Q: What does DFT-PBEsol give for La/V co-substituted HfO₂ (monoclinic, P21/c) with cation fractions of 6.25% and 6.25%, respectively (zero stress, one Hf₂₈La₂V₂O₆₄ special quasirandom structure (SQS)) (remark: not checked against measurements)?
A: The total energy relative to the ferroelectric orthorhombic phase (Pca21) is -38.6 meV per formula unit.

Q: What does r2SCAN-D4/SMD//B3LYP-D4 give for HF-induced Si–H bond breaking in the silicon model cluster Si(SiH₃)₃–H in water (+1 explicit H2O, [etchant] = 1 M, direct attack, no adduct formed) (remark: this method missed its lab check)?
A: The Gibbs free energy of activation ΔG‡ at 25 °C for the greatest climb from the reactants or any previously reached minimum is 139.0 kJ mol⁻¹ and the log10 of the per-bond transition state theory rate in s⁻¹ at 25 °C in 1 M etchant is -11.6.

Q: What does DFT-r2SCAN give for an In atom (bonded to 6 O; 3.31 Å from the defect) at interstitial H (charge -1; as H on metal; nearest metals Zn at 1.6 Å, In at 1.9 Å, In at 3.1 Å, In at 3.3 Å and Zn at 3.5 Å) in amorphous indium gallium zinc oxide with an atomic ratio of In:Ga:Zn = 2:1:3 (remark: not checked against measurements; a learned potential made the glass; usually not the lowest form at this charge; without the cell's charged background, about 0.2 eV higher per unit of positive charge; with the core hole its sign may differ)?
A: The initial-state In 1s core-level shift (CLS) from the mean In binding energy in the defect-free film is -0.17 eV and the change in the atom's initial-state In 1s binding energy on introducing the defect is -0.02 eV.

Q: What does r2SCAN+rVV10 give for the reaction Ga(CH3)2* + H* → GaCH3* + CH4(g) (elimination from an adsorbed fragment; the group's CH3 leaves with the other site's H, and its Ga atom bonds to that site) at two bonded surface atoms (Si-Ga(CH3)2 and Si-H) on Si(110) slab with the remaining surface sites capped by H atoms (simulation cell of area 1.25 nm²)?
A: The saddle-point distance R(C···H) of the bond formed in the reaction is 1.44 angstrom, the saddle-point distance R(Ga···Si) of the bond formed in the reaction is 2.83 angstrom, the TS bond length of the scissile Ga-C bond is 2.21 angstrom, the TS bond length of the scissile Si-H bond is 1.94 angstrom and the lower bound on the imaginary frequency of the transition state is 1275 1/cm.

Task: estimate the ωB97M-V/SMD//B3LYP-D4 result for the Si-O bond hydrolysis of SiF₃-OH with H₃PO₄ assistance in aqueous medium (explicit solvation by 3 further H2O, 1 mol dm⁻³ etchant, by an associative mechanism) (remark: this method missed its lab check).
Answer: E_elec rel. to isolated reactants (TS4, Si-O breaking) -34.7 kJ mol⁻¹ and electronic energy of the product complex relative to the isolated reactants -43.2 kJ mol⁻¹

Task: estimate the r2SCAN ΔSCF result for a Si_Hf-La_Hf pair in hafnon (HfSiO₄) (charge -1, atom: Si with 5 O at 1.72 to 1.84 Å, part of the defect) (remark: such values missed their lab check; the frozen core may make Si's shifts 10 to 20% too large).
Answer: ΔE_B(Si 2p) relative to the perfect crystal 2.10 eV, initial-state contribution to the Si 2p core-level shift relative to the perfect crystal 2.35 eV and final-state term of the Si 2p CLS (referenced to the defect-free bulk) -0.25 eV

Q: What does PBE0-D3(BJ) on r2SCAN+rVV10 geometries give for the reaction Si-O + H2 → Si-H + H-O of one molecule with one Si-O bond in Hf₂Si₂O₅N₂ in non-crystalline form (for a typical Si–O bond of 1.66 Å, with 2 O and 2 N neighbors on the attacked Si and 1 Si and 2 Hf on the leaving O, whose other bonds make angles of 92° and 97° with this bond) (remark: a learned potential made the glass; the highest of 2 saddles)?
A: The calculated E_g(Γ) at the transition state is 4.88 eV.

Task: estimate the r2SCAN on HSE06 geometries result for C on B's site next to Si on B's site in BN (F-43m) (charge +1, spin 1/2, about Cs symmetry, nucleus: B with 4 N at 1.54 to 1.57 Å, 2.32 Å from the atom with the most spin, mean of 2 alike) (remark: this charge is never the stable one; in a test radical the isotropic part was over 25% off the all-electron value).
Answer: isotropic hyperfine parameter a for ¹¹B 21.6 MHz and ¹¹B anisotropic hyperfine constant b (A∥ = a + 2b) 1.53 MHz